First-principles data

HSE06 on r2SCAN geometries gives an O atom (bonded to 2 In and 1 Ga; 3.38 Å from the defect) at interstitial H (charge -1; as H on metal; nearest metals In at 1.9 Å, In at 1.9 Å, Ga at 2.8 Å, Ga at 2.8 Å and Zn at 3.2 Å) in InGaZnO₄ in the amorphous phase (remark: such values missed their lab check; a learned potential made the glass; usually not the lowest form at this charge; includes a lasting rearrangement of the glass) a NQCC C_Q for ¹⁷O of 4.45 MHz.